Calculated properties

When the Na_Cd defect in wurtzite CdS (P6₃mc) (Δμi = 0 for all elements, relative to the elemental phases) is calculated with r2SCAN+rVV10 with HSE06 band edges (remark: not checked against measurements), the defect formation energy E^f for a mid-gap Fermi level is 0.24 eV and the q minimizing the formation energy E_f(q) at EF = Eg/2 above the VBM is -1 e.
When the Si_Ge defect in alpha-GeTe (R3m) (Δμi = 0 for all elements, relative to the elemental phases) is calculated with HSE06 (remark: not checked against measurements), the defect formation energy E^f for a mid-gap Fermi level is 0.58 eV, the q minimizing the formation energy E_f(q) at EF = Eg/2 above the VBM is 0.00 e and the formation energy E_f of the defect with charge 0 for a Fermi level at the top of the valence band is 0.58 eV.
When the As_Hf defect in CdI2-type HfS₂ (Δμi = 0 for all elements, relative to the elemental phases) is calculated with HSE06 (remark: a hybrid suits this metal reservoir poorly; not checked against measurements), the defect formation energy E^f for a mid-gap Fermi level is 5.47 eV, the q minimizing the formation energy E_f(q) at EF = Eg/2 above the VBM is -1 e, the formation energy E_f of the defect with charge 0 for a Fermi level at the top of the valence band is 6.03 eV and the formation energy E_f of the defect with charge -1 for a Fermi level at the top of the valence band is 6.39 eV.
We ran r2SCAN+rVV10 with HSE06 band edges on the Re_Mo defect in 2H-MoSe₂ (Δμi = 0 for all elements, relative to the elemental phases) (remark: not checked against measurements) and found that its defect formation energy E^f for a mid-gap Fermi level is 1.50 eV and its q minimizing the formation energy E_f(q) at EF = Eg/2 above the VBM is 1 e.
We ran rev-vdW-DF2 with HSE06 band edges on the Sb_Cu defect in cuprite (Cu₂O) (Δμi = 0 for all elements, relative to the elemental phases) (remark: not converged with the cell's size; not checked against measurements) and found that its defect formation energy E^f for a mid-gap Fermi level is 1.26 eV and its q minimizing the formation energy E_f(q) at EF = Eg/2 above the VBM is 1 e.
We ran HSE06 on interstitial F in zinc-blende ZnSe (F-43m) (with the pure elements as reservoirs) (remark: a lower state may be missing; not checked against measurements) and found that its defect formation energy E^f for a mid-gap Fermi level is -1.71 eV, its q minimizing the formation energy E_f(q) at EF = Eg/2 above the VBM is -1 e, its formation energy E_f of the defect with charge +1 for a Fermi level at the top of the valence band is -1.27 eV and its formation energy E_f of the defect with charge -1 for a Fermi level at the top of the valence band is -0.50 eV.
When the Si_Ta defect in orthorhombic Ta₃N₅ (site 8f (6 N, ⟨d⟩ = 2.09 Å), chemical potentials of the pure elements) is calculated with rev-vdW-DF2 with HSE06 band edges (remark: not checked against measurements), the defect formation energy E^f for a mid-gap Fermi level is 2.54 eV and the q minimizing the formation energy E_f(q) at EF = Eg/2 above the VBM is -1 e.
When the Feᵢ defect in corundum-type Ga₂O₃ (Δμi = 0 for all elements, relative to the elemental phases) is calculated with r2SCAN with HSE06 band edges (remark: a lower state may be missing; an unsure finite-size correction; not checked against measurements), the defect formation energy E^f for a mid-gap Fermi level is 0.96 eV and the q minimizing the formation energy E_f(q) at EF = Eg/2 above the VBM is 3 e.
We ran rev-vdW-DF2 with HSE06 band edges on the Fe_Sn defect in alpha-SnO (Δμi = 0 for all elements, relative to the elemental phases) (remark: an unsure finite-size correction; not checked against measurements) and found that its defect formation energy E^f for a mid-gap Fermi level is 1.30 eV and its q minimizing the formation energy E_f(q) at EF = Eg/2 above the VBM is 0.00 e.
When the Al_Zn defect in ZnO (Δμi = 0 for all elements, relative to the elemental phases) is calculated with r2SCAN with HSE06 band edges (remark: not checked against measurements), the defect formation energy E^f for a mid-gap Fermi level is -4.60 eV and the q minimizing the formation energy E_f(q) at EF = Eg/2 above the VBM is 1 e.
When the Alᵢ defect in ZrO₂ (P4₂/nmc) (Δμi = 0 for all elements, relative to the elemental phases) is calculated with rev-vdW-DF2 with HSE06 band edges (remark: a lower state may be missing; not checked against measurements), the defect formation energy E^f for a mid-gap Fermi level is -1.15 eV and the q minimizing the formation energy E_f(q) at EF = Eg/2 above the VBM is 3 e.
We ran rev-vdW-DF2 with HSE06 band edges on the Cuᵢ defect in CuAu-ordered AlGaAs₂ (chemically ordered alloy, elemental reservoirs (Δμi = 0 for all species)) (remark: a lower state may be missing; not checked against measurements) and found that its defect formation energy E^f for a mid-gap Fermi level is 1.50 eV and its q minimizing the formation energy E_f(q) at EF = Eg/2 above the VBM is 1 e.